Computed values

According to PBEsol, Ni-doped Σ9 (114)[1-10] symmetric tilt grain boundary in bcc W (solute concentration at the boundary of 1 atom/0.85 nm²) (remark: the same calculation in r2SCAN missed its lab check) has a min E_seg vs. substitutional solute in bulk W (E_seg < 0: segregation favored) of -1.62 eV.
According to RPBE, Si at the coincidence-site interface joining W(001) to TiN(001) (A = 0.80 nm² per solute, coincidence lattice of 8:9 surface meshes, azimuthal rotation 45°, TiN strained by -0.2% and -0.2%) (remark: not checked against measurements; an idealized interface, with no sites tried inside the TiN) has a min E_seg vs. substitutional solute in bulk W (E_seg < 0: segregation favored) of -1.70 eV.